Calculated properties

When an O atom (bonded to 2 In, 1 Ga and 1 Zn; 3.41 Å from the defect) at interstitial H (charge -1; as a hydroxyl; nearest metals Ga at 2.3 Å, Ga at 2.4 Å, Ga at 3.0 Å, Ga at 3.0 Å and Ga at 3.1 Å) in a-InGaZnO4 (low density, 5.53 g/cc) is calculated with r²SCAN (remark: not checked against measurements; a learned potential made the glass; metals trap two of the electrons, and in HSE06 such forms are almost never as stable as charge +1; includes a lasting rearrangement of the glass; without the cell's charged background, about 0.2 eV higher per unit of positive charge; with the core hole its sign may differ), the O 1s binding energy shift without final-state effects, relative to the O average in the defect-free film is 0.05 eV and the O 1s BE shift (initial state only, same atom, defective minus pristine) is 0.77 eV.

We ran r²SCAN on an O atom (bonded to 2 Ga and 2 Zn; 3.34 Å from the defect) at an O vacancy (charge +2; the missing O was bonded to 1 In, 1 Ga and 2 Zn; nearest metals In at 2.4 Å, Zn at 2.5 Å, Zn at 2.8 Å, Ga at 3.0 Å and Ga at 3.3 Å) in amorphous In-Ga-Zn oxide (In:Ga:Zn = 1:3:2) (remark: not checked against measurements; a learned potential made the glass; without the cell's charged background, about 0.2 eV higher per unit of positive charge; with the core hole its sign may differ) and found that its O 1s binding energy shift without final-state effects, relative to the O average in the defect-free film is 0.66 eV and its O 1s BE shift (initial state only, same atom, defective minus pristine) is -0.11 eV.

We ran r²SCAN on an O atom (bonded to 3 In; 2.93 Å from the defect) at an O vacancy (charge 0; the missing O was bonded to 3 In and 1 Zn; nearest metals Zn at 1.6 Å, In at 1.9 Å, In at 2.5 Å, In at 2.9 Å and In at 3.1 Å) in amorphous In-Ga-Zn oxide (In:Ga:Zn = 3:1:2) (remark: not checked against measurements; a learned potential made the glass; it may ionize in a larger cell; with the core hole its sign may differ) and found that its O 1s binding energy shift without final-state effects, relative to the O average in the defect-free film is -0.04 eV and its O 1s BE shift (initial state only, same atom, defective minus pristine) is 0.02 eV.

When an O atom (bonded to 1 In and 3 Zn; 3.32 Å from the defect) at interstitial H (charge -1; as a hydroxyl; nearest metals Zn at 2.2 Å, Zn at 2.7 Å, In at 2.7 Å, Zn at 2.7 Å and Zn at 2.8 Å) in In-Ga-Zn oxide (amorphous, 1:1:4 metal atomic ratio) is calculated with r²SCAN (remark: not checked against measurements; a learned potential made the glass; it may ionize in a larger cell; metals trap two of the electrons, and in HSE06 such forms are almost never as stable as charge +1; without the cell's charged background, about 0.2 eV higher per unit of positive charge; with the core hole its sign may differ), the O 1s binding energy shift without final-state effects, relative to the O average in the defect-free film is -0.06 eV and the O 1s BE shift (initial state only, same atom, defective minus pristine) is 0.10 eV.

When an O atom (bonded to 1 In and 2 Ga; 2.90 Å from the defect) at an O vacancy (charge 0; the missing O was bonded to 2 In and 1 Ga; nearest metals Ga at 1.7 Å, In at 1.9 Å, In at 2.0 Å, Ga at 3.7 Å and In at 3.7 Å) in a-InGaO (In:Ga = 1:1) is calculated with r²SCAN (remark: not checked against measurements; a learned potential made the glass; the structure isn't a minimum in HSE06; with the core hole its sign may differ), the O 1s binding energy shift without final-state effects, relative to the O average in the defect-free film is 0.27 eV and the O 1s BE shift (initial state only, same atom, defective minus pristine) is 0.03 eV.

We ran r²SCAN on an O atom (bonded to 3 Ga; 3.95 Å from the defect) at an O vacancy (charge 0; the missing O was bonded to 3 Ga; nearest metals Ga at 1.6 Å, Ga at 1.6 Å, Ga at 2.3 Å, Ga at 3.3 Å and Ga at 3.7 Å) in a-GaZnO (Ga:Zn = 5:1) (remark: not checked against measurements; a learned potential made the glass; with the core hole its sign may differ) and found that its O 1s binding energy shift without final-state effects, relative to the O average in the defect-free film is 0.74 eV and its O 1s BE shift (initial state only, same atom, defective minus pristine) is 0.18 eV.

We ran r²SCAN on an O atom (bonded to 3 In and 1 Ga; to 2 In and 1 Ga without the defect; 2.59 Å from the defect) at interstitial H (charge -1; as a hydroxyl; nearest metals Ga at 2.3 Å, Zn at 2.4 Å, Zn at 2.5 Å, Ga at 2.6 Å and In at 2.8 Å) in In-Ga-Zn oxide (amorphous, 1:1:2 metal atomic ratio) (remark: not checked against measurements; a learned potential made the glass; metals trap two of the electrons, and in HSE06 such forms are almost never as stable as charge +1; includes a lasting rearrangement of the glass; without the cell's charged background, about 0.2 eV higher per unit of positive charge; with the core hole its sign may differ) and found that its O 1s binding energy shift without final-state effects, relative to the O average in the defect-free film is 0.62 eV and its O 1s BE shift (initial state only, same atom, defective minus pristine) is 0.33 eV.

When an O atom (bonded to 2 Ga and 1 Zn; 3.86 Å from the defect) at interstitial H (charge +1; as a hydroxyl; nearest metals Ga at 2.3 Å, Zn at 2.3 Å, Ga at 2.4 Å, Ga at 2.6 Å and Zn at 2.8 Å) in a-GaZnO (Ga:Zn = 1:1) is calculated with r²SCAN (remark: not checked against measurements; a learned potential made the glass; without the cell's charged background, about 0.2 eV higher per unit of positive charge; with the core hole its sign may differ), the O 1s binding energy shift without final-state effects, relative to the O average in the defect-free film is -0.04 eV and the O 1s BE shift (initial state only, same atom, defective minus pristine) is 0.23 eV.